We ran DFT-r2SCAN on the potassium lithium beryllium fluoride KLiBe2F6 [I4, tetragonal] and found that its net spin moment is 0.00 μ_B/atom.